Calculated properties

Task: estimate the DFT-r2SCAN result for tetragonal potassium vanadium oxide K5V3O10 (P41212).
Answer: mean Bader basin volume (K) 20.0 Å³, mean Bader basin volume (V) 7.7 Å³ and mean Bader basin volume (O) 18.7 Å³

Task: estimate the r²SCAN+U result for tetragonal francium thallium iron oxide Fr2TlFeO4 (I-4).
Answer: mean Bader basin volume (Fr) 35.7 Å³, mean Bader basin volume (Tl) 19.9 Å³, mean Bader basin volume (Fe) 9.9 Å³ and mean Bader basin volume (O) 17.0 Å³

Q: What does DFT-r2SCAN give for K2BaSb2O7 (I4/mmm)?
A: The mean Bader basin volume (K) is 19.2 Å³, the mean Bader basin volume (Ba) is 19.8 Å³, the mean Bader basin volume (Sb) is 9.2 Å³ and the mean Bader basin volume (O) is 14.2 Å³.

Task: estimate the r²SCAN+rVV10 result for C7H3Br2N (C2/m).
Answer: mean Bader basin volume (C) 10.3 Å³, mean Bader basin volume (H) 6.5 Å³, mean Bader basin volume (N) 24.5 Å³ and mean Bader basin volume (Br) 32.2 Å³

Q: What does r²SCAN+rVV10 give for Ba2SmUS6 (P21/c)?
A: The mean Bader basin volume (Ba) is 27.4 Å³, the mean Bader basin volume (Sm) is 17.5 Å³, the mean Bader basin volume (U) is 18.1 Å³ and the mean Bader basin volume (S) is 31.3 Å³.

Q: What does DFT-r2SCAN give for tetragonal strontium palladium germanide SrPd9Ge2 (I41/amd)?
A: The mean Bader basin volume (Sr) is 18.1 Å³, the mean Bader basin volume (Pd) is 17.3 Å³ and the mean Bader basin volume (Ge) is 13.5 Å³.

Task: estimate the DFT-r2SCAN result for orthorhombic NiIr5 intermetallic (Pmmn).
Answer: mean Bader basin volume (Ni) 9.7 Å³ and mean Bader basin volume (Ir) 14.5 Å³

Task: estimate the r²SCAN+rVV10 result for K3InCl6 (P21/c).
Answer: mean Bader basin volume (K) 21.2 Å³, mean Bader basin volume (In) 13.4 Å³ and mean Bader basin volume (Cl) 32.6 Å³

Q: What does r²SCAN+rVV10 give for SnSbSe4 (P2/m)?
A: The mean Bader basin volume (Sn) is 16.7 Å³, the mean Bader basin volume (Sb) is 19.7 Å³ and the mean Bader basin volume (Se) is 30.9 Å³.

Task: estimate the r²SCAN+rVV10 result for RbHS3 (P21).
Answer: mean Bader basin volume (Rb) 27.8 Å³, mean Bader basin volume (H) 4.5 Å³ and mean Bader basin volume (S) 29.5 Å³

Task: estimate the r²SCAN+rVV10 result for monoclinic thallium neptunium sulfide Tl4NpS4 (C2/m).
Answer: mean Bader basin volume (Tl) 30.0 Å³, mean Bader basin volume (Np) 19.2 Å³ and mean Bader basin volume (S) 27.4 Å³

Q: What does DFT-r2SCAN give for rhombohedral Ca3Au2Ga7 intermetallic (R-3m)?
A: The mean Bader basin volume (Ca) is 14.4 Å³, the mean Bader basin volume (Au) is 23.9 Å³ and the mean Bader basin volume (Ga) is 20.7 Å³.

Q: What does DFT-r2SCAN give for rhombohedral Mg4Pd5Sn6 intermetallic (R3m)?
A: The mean Bader basin volume (Mg) is 6.6 Å³, the mean Bader basin volume (Pd) is 26.7 Å³ and the mean Bader basin volume (Sn) is 26.3 Å³.

Q: What does r²SCAN+rVV10 give for orthorhombic barium tin telluride BaSn2Te3 (Pmc21)?
A: The mean Bader basin volume (Ba) is 28.3 Å³, the mean Bader basin volume (Sn) is 27.6 Å³ and the mean Bader basin volume (Te) is 42.8 Å³.

Task: estimate the DFT-r2SCAN result for tetragonal CaRh2GeSi (I4mm).
Answer: mean Bader basin volume (Ca) 13.1 Å³, mean Bader basin volume (Rh) 19.9 Å³, mean Bader basin volume (Ge) 18.5 Å³ and mean Bader basin volume (Si) 14.7 Å³

Q: What does DFT-r2SCAN give for tetragonal barium gold zinc germanide Ba2Au4Zn3Ge (P-4m2)?
A: The mean Bader basin volume (Ba) is 25.5 Å³, the mean Bader basin volume (Au) is 26.9 Å³, the mean Bader basin volume (Zn) is 15.9 Å³ and the mean Bader basin volume (Ge) is 19.9 Å³.

Q: What does DFT-r2SCAN give for AcScMoO6 (P312)?
A: The mean Bader basin volume (Sc) is 8.2 Å³, the mean Bader basin volume (Ac) is 22.7 Å³, the mean Bader basin volume (Mo) is 8.4 Å³ and the mean Bader basin volume (O) is 15.1 Å³.

Task: estimate the r²SCAN+rVV10 result for Cs4CdSb2 (R-3m).
Answer: mean Bader basin volume (Cs) 46.5 Å³, mean Bader basin volume (Cd) 38.7 Å³ and mean Bader basin volume (Sb) 65.6 Å³

Task: estimate the DFT-r2SCAN result for tetragonal CaYMg2 intermetallic (P4/mmm).
Answer: mean Bader basin volume (Ca) 18.0 Å³, mean Bader basin volume (Y) 25.4 Å³ and mean Bader basin volume (Mg) 37.2 Å³

Task: estimate the r²SCAN+rVV10 result for Y4AgBiS8 (R3m).
Answer: mean Bader basin volume (Ag) 24.2 Å³, mean Bader basin volume (Y) 15.2 Å³, mean Bader basin volume (Bi) 21.7 Å³ and mean Bader basin volume (S) 32.2 Å³

Q: What does r²SCAN+U give for 21R-Ba7Ca2Mn5O20?
A: The mean Bader basin volume (Ba) is 23.3 Å³, the mean Bader basin volume (Ca) is 11.1 Å³, the mean Bader basin volume (Mn) is 7.0 Å³ and the mean Bader basin volume (O) is 14.2 Å³.

Task: estimate the r²SCAN+U result for CoGaTeO6 (C2/c).
Answer: mean Bader basin volume (Co) 8.1 Å³, mean Bader basin volume (Ga) 6.8 Å³, mean Bader basin volume (Te) 8.4 Å³ and mean Bader basin volume (O) 11.8 Å³

Q: What does DFT-r2SCAN give for orthorhombic magnesium aluminum fluoride MgAlF5 (Immm)?
A: The mean Bader basin volume (Mg) is 5.0 Å³, the mean Bader basin volume (Al) is 2.9 Å³ and the mean Bader basin volume (F) is 14.2 Å³.

Task: estimate the DFT-r2SCAN result for hexagonal Y5ScAl3 intermetallic (P-62m).
Answer: mean Bader basin volume (Y) 19.7 Å³, mean Bader basin volume (Sc) 18.0 Å³ and mean Bader basin volume (Al) 38.6 Å³